First-principles data

[GGA-PBEsol] orthorhombic Ta₃V₃N₁₀ [#38], ε_biax = +0.5% in the (001) plane: effective mass of electrons = 0.51 mₑ
[r2SCAN+D3(BJ)] triclinic C₆Al₂Cl₁₀N₂S₄ [#2], at a pressure of 1 GPa (remark: doubtful): effective mass of electrons = 1.88 mₑ
[GLLB-SC] monoclinic Mg₃Al₂P₄ [#15], at a pressure of 6 GPa: effective mass of electrons = 0.41 mₑ
[HSE06+D3(BJ)] YBrClI [P-1], +0.5% uniaxial strain along [010]: effective mass of electrons = 1.10 mₑ
[HISS] monoclinic MgBi₂O₄ [#12] (remark: doubtful): effective mass of electrons = 0.60 mₑ
[r²SCAN] orthorhombic Mg₂Cd₂ZnTe₅ [#44]: effective mass of electrons = 0.14 mₑ
[rev-vdW-DF2] hexagonal AlB₅N₄P₂ [#187]: effective mass of electrons = 0.41 mₑ
[r²SCAN] trigonal CsAgPtF₆ [#149] (remark: doubtful): effective mass of electrons = 3.61 mₑ
[rVV10] monoclinic C₈H₁₀ [#14], at a pressure of 4 GPa: effective mass of electrons = 1.73 mₑ
[TASK] rock-salt NaF [Fm-3m], +0.8% biaxial strain in the (001) plane: effective mass of electrons = 0.62 mₑ
[r²SCAN] rhombohedral MgZn₄SeTe₄ [#160]: effective mass of electrons = 0.16 mₑ
[GGA-PBEsol] orthorhombic FeSi₂: effective mass of electrons = 5.35 mₑ
[LDA] MgRh2S4 [Fd-3m]: effective mass of electrons = 0.39 mₑ
[GGA-PBEsol] monoclinic Al₆N₂P₃As [#8] (remark: doubtful: the gap is so narrow that the bands may be inverted): effective mass of electrons = 0.16 mₑ
[r²SCAN] Cs2AgCoCl6 [P-3m1] (remark: doubtful): effective mass of electrons = 2.37 mₑ
[GGA-PBEsol] tetragonal Hf₂GeSiO₈ [#115], ε_biax = +1.5% in the (001) plane: effective mass of electrons = 0.58 mₑ